First-principles data

* Cr₃MnMg₂S₈ (R-3m, #166): DFT-r2SCAN rms vibrational amplitude of magnesium along a single axis at T = 298 K 0.097 Å, rms vibrational amplitude of manganese along a single axis at T = 298 K 0.089 Å, rms vibrational amplitude of chromium along a single axis at T = 298 K 0.083 Å, rms vibrational amplitude of sulfur along a single axis at T = 298 K 0.094 Å